First-principles data

Compound & Symmetry & System & Theory & Remark & Result \\
\hline
monoclinic InGa$_{7}$N$_{8}$ & Cm, no. 8 & N$_\text{i}$ defect & r2SCAN with HSE06 band edges & - & E(2+/3+) - E$_{VBM}$ 0.21 eV \\
orthorhombic MgCr$_{2}$O$_{4}$ (magnesium chromite) & Cmcm, no. 63 & - & r2SCAN with spin–orbit coupling & - & orbital moment of Cr with magnetisation in the [0.57 1 0] direction -0.022 μB \\
orthorhombic SrCuNpS$_{3}$ & Cmcm, no. 63 & - & r²SCAN & - & fully spin-polarised energy range at the top of the valence band 1.32 eV; opposite-spin CBM relative to the overall CBM 0.41 eV \\
monoclinic Sr$_{3}$Au$_{2}$Sb$_{2}$ & C2/m, no. 12 & recoil-free γ-ray resonance absorption by gold-197 & r2SCAN+rVV10 & - & Mössbauer quadrupole splitting of gold 4.06 mm/s; EFG V$_{zz}$ (Au) 38.0 ×10²¹ V/m²; (V$_{xx}$ − V$_{yy}$)/V$_{zz}$ at the Au site 0.22 \\
Rh4IrGa5 & P4/mmm & 193Ir Mössbauer spectrum & r²SCAN & - & Mössbauer quadrupole splitting of iridium -0.14 mm/s; EFG V$_{zz}$ (Ir) -0.91 ×10²¹ V/m²; (V$_{xx}$ − V$_{yy}$)/V$_{zz}$ at the Ir site 0.00 \\
rhombohedral lanthanum aluminate & - & N$_\text{O}$-N$_\text{O}$ complex & PBE0 & the host may rearrange around N_O(+2) & E$_{b}$ (N$_\text{O}^{2+}$ + N$_\text{O}^{2+}$ -> (N$_\text{O}$-N$_\text{O}$)$^{4+}$, energy released on pairing) 3.39 eV; E$_{b}$ (N$_\text{O}^{0}$ + N$_\text{O}^{2+}$ -> (N$_\text{O}$-N$_\text{O}$)$^{2+}$, energy released on pairing) 3.20 eV \\
monoclinic Ag$_{2}$Al$_{2}$SeS$_{3}$ & C2, no. 5 & neutral V$_\text{Al}$ defect, Al-rich growth conditions & r²SCAN & - & formation energy without structural relaxation 6.31 eV \\
hexagonal Sr$_{2}$Zn$_{2}$Sb$_{2}$O & P6$_{3}$/mmc, no. 194 & hole transport & HSE06 with spin–orbit coupling & - & max. power factor/τ (Seebeck magnitude ≥ 100 μV/K, T = 900 K) 13 ×10¹⁰ W/(m K² s) \\
triclinic Rb$_{2}$HgB$_{9}$Se$_{9}$ & P$\bar{1}$, no. 2 & - & r²SCAN & - & EFG V$_{zz}$ (Hg) 57.5 ×10²¹ V/m²; (V$_{xx}$ − V$_{yy}$)/V$_{zz}$ at the Hg site 0.32; Hg quadrupolar coupling magnitude 538 MHz; Hg NQR frequency ν$_{NQR}$ (highest line) 274 MHz \\
UPt2Si2 & C2/m & - & r²SCAN & - & EFG V$_{zz}$ (Pt) -9.06 ×10²¹ V/m²; (V$_{xx}$ − V$_{yy}$)/V$_{zz}$ at the Pt site 0.56; (V$_{xx}$ − V$_{yy}$)/V$_{zz}$ at the Si site 0.50 \\
orthorhombic Ca$_{2}$Au$_{4}$Zn$_{5}$ & Fmmm, no. 69 & - & r²SCAN & - & Au quadrupolar coupling magnitude 193 MHz; Au NQR frequency ν$_{NQR}$ (highest line) 96.9 MHz \\
HgNO2 & P21/c & - & r2SCAN+rVV10 & - & EFG V$_{zz}$ (Hg) -48.8 ×10²¹ V/m²; (V$_{xx}$ − V$_{yy}$)/V$_{zz}$ at the Hg site 0.13; Hg quadrupolar coupling magnitude 456 MHz; Hg NQR frequency ν$_{NQR}$ (highest line) 229 MHz \\
CsOsOBr4 & C2/m & - & r2SCAN+rVV10 & - & EFG V$_{zz}$ (Os) -37.7 ×10²¹ V/m²; (V$_{xx}$ − V$_{yy}$)/V$_{zz}$ at the Os site 0.31 \\
tetragonal CaIr$_{4}$Sn$_{6}$ & I$\bar{4}$2m, no. 121 & - & r²SCAN & - & Ir quadrupolar coupling magnitude 126 MHz; Ir NQR frequency ν$_{NQR}$ (highest line) 69.7 MHz \\
glassy Co$_{69}$Y$_{24}$B$_{7}$ & - & - & r²SCAN & a learned potential made the glass; the density missed its lab check & mean coordination by solid-angle shells 11.605; mean bond length by solid-angle shells 2.715 Å \\
xenotime yttrium phosphate & - & N$_\text{O}$ defect, defect formation energy minimized over growth conditions & r2SCAN with HSE06 band edges & - & energy of defect formation with the Fermi level at the gap centre 1.30 eV \\
Fe3(AsO4)2(O2)4 & P-1 & - & r2SCAN+U & - & DOS effective mass m$_{d}$* of the conduction band 8.3 m_e; effective density of states in the conduction band at 300 K 6e+20 cm⁻³; separation between the lowest conduction band and the next one of the same spin 0.13 eV; effective mass of a hole (m*$_{h}$) 7.7 m_e; m*$_{DOS}$,h 8.3 m_e; effective density of states in the valence band at 300 K 6e+20 cm⁻³ \\
hexagonal SiC (silicon carbide) & P6$_{3}$mc, no. 186 & n-type carriers & r2SCAN with spin–orbit coupling & - & S at carrier concentration 1e+18 cm⁻³ and T = 600 K -586 μV/K; S at carrier concentration 1e+19 cm⁻³ and T = 600 K -388 μV/K; S at carrier concentration 1e+20 cm⁻³ and T = 600 K -201 μV/K; S at carrier concentration 1e+21 cm⁻³ and T = 600 K -63 μV/K \\
monoclinic TiGe$_{2}$O$_{6}$ & C2/c, no. 15 & - & r²SCAN & - & polaron-renormalised hole mass 13 m_e \\
tetragonal Mg2Ir5CuB2 & #127 & - & r²SCAN & - & (V$_{xx}$ − V$_{yy}$)/V$_{zz}$ at the Mg site 0.01 \\
tetragonal Hf$_{2}$FePd & P4/mmm, no. 123 & - & r²SCAN & - & Néel temperature T$_{N}$ 380 K; maximum spin wave speed c$_{max}$ 30 km s⁻¹ \\
La4RuIr & C2/c & - & r²SCAN & - & EFG V$_{zz}$ (Ir) 8.02 ×10²¹ V/m²; (V$_{xx}$ − V$_{yy}$)/V$_{zz}$ at the Ir site 0.90 \\
monoclinic Gd$_{3}$Pt$_{2}$Si$_{4}$ & C2/m, no. 12 & - & r²SCAN & - & EFG V$_{zz}$ (Pt) 29.5 ×10²¹ V/m²; (V$_{xx}$ − V$_{yy}$)/V$_{zz}$ at the Pt site 0.01 \\
Ba3PtBi3 & C2/m & - & r2SCAN+rVV10 & - & EFG V$_{zz}$ (Pt) 8.40 ×10²¹ V/m²; (V$_{xx}$ − V$_{yy}$)/V$_{zz}$ at the Pt site 0.97 \\
monoclinic Pd$_{4}$Pt$_{3}$Au & C2/m, no. 12 & recoil-free γ-ray resonance absorption by gold-197 & r²SCAN & - & Mössbauer quadrupole splitting of gold -0.07 mm/s; EFG V$_{zz}$ (Au) -0.65 ×10²¹ V/m²; (V$_{xx}$ − V$_{yy}$)/V$_{zz}$ at the Au site 0.14 \\
monoclinic PdP$_{2}$ (palladium diphosphide) & C2/c, no. 15 & - & HSE06 with spin–orbit coupling & - & conductivity-to-relaxation-time ratio (undoped, most conductive direction, 600 K) 0.0019 ×10¹⁸ per Ω m s; conductivity-to-relaxation-time ratio (undoped, most conductive direction, 900 K) 0.078 ×10¹⁸ per Ω m s; undoped σ/τ along the second-best conducting axis at 600 K 0.00091 ×10¹⁸ per Ω m s; undoped σ/τ along the second-best conducting axis at 900 K 0.041 ×10¹⁸ per Ω m s; undoped σ/τ along the least conducting axis at 600 K 0.00052 ×10¹⁸ per Ω m s; undoped σ/τ along the least conducting axis at 900 K 0.025 ×10¹⁸ per Ω m s \\
monoclinic RbLiMoO$_{4}$ (rubidium lithium molybdate) & Cc, no. 9 & n-type carriers & r2SCAN with spin–orbit coupling & The electrons are so heavy that they may hop rather than move in bands, which the calculation assumes & maximum power factor per unit relaxation time (PF/τ) at 300 K 8.8 ×10¹⁰ W/(m K² s); maximum power factor per unit relaxation time (PF/τ) at 600 K 7.9 ×10¹⁰ W/(m K² s); maximum power factor per unit relaxation time (PF/τ) at 900 K 6.7 ×10¹⁰ W/(m K² s) \\
film of ErH2 on ZnO(10-10) & - & - & r2SCAN with HSE06 band edges & this method failed its lab check; 4f levels left out & electron injection barrier -0.07 eV \\
karrooite (magnesium dititanate) & Cmcm, no. 63 & H$_\text{i}$ defect & DD-RSH-CAM & further charges may be stable & E$_{CBM}$ - E(0/+) 1.45 eV \\
tetragonal LaZrGa & P4/nmm, no. 129 & - & r²SCAN & - & Θ$_{CW}$ 101 K \\
orthorhombic Ta$_{2}$Nb$_{5}$Fe & Pbam, no. 55 & - & r²SCAN & - & mean spins by Hirshfeld partitioning (Fe) 1.87 μB \\
orthorhombic KNa$_{2}$BO$_{3}$ & Pmmn, no. 59 & evaluated at temperature T = 300 K & r²SCAN & - & lattice thermal diffusivity α$_{L}$ 1.1 mm²/s; anharmonic phonon linewidth as a percentage of phonon frequency (weighted by heat capacity) 3.8 \\